DFT results

With optB88-vdW//r²SCAN+rVV10, we obtain for the reaction Ru(tmm)(CO)3 → Ru(tmm)(CO)3* (between the inhibitors; Ru(tmm)(CO)3 = tricarbonyl(trimethylenemethane)ruthenium) at a full inhibitor layer of thiophene (bound by thiophene → C4H4S*; 2.5 per nm²), less one molecule per cell, on clean Ru(0001) surface (slab cell with a surface area of 1.57 nm²) (remark: not checked against measurements) a reaction energy to the adsorbed products, relative to the separated reactants of -1.33 eV.
Calculations on the reaction [C4H9S]* + MoCp2H2 → H* + [C4H9S]MoH(C5H5)2* (MoCp2H2 = bis(cyclopentadienyl)dihydridomolybdenum) at a full inhibitor layer of butanethiol (bound by BuSH → C4H9S* + ½ H2; 5.9 per nm²), less one molecule per cell, on clean Mo(110) surface (slab cell with a surface area of 1.54 nm²) with optB88-vdW//r²SCAN+rVV10 (remark: not checked against measurements) yield a reaction energy to the adsorbed products, relative to the separated reactants of -0.21 eV and an E(separated products) − E(separated reactants) of 1.77 eV.